ScHf4Fe5 (space group P4/mmm), lattice parameters set to ScTa4Fe5 values
functional: TPSS
theoretical band gap: 0.00 eV

C2H12B2N2 (space group P21/c)
functional: DFT-LDA
theoretical band gap: 5.82 eV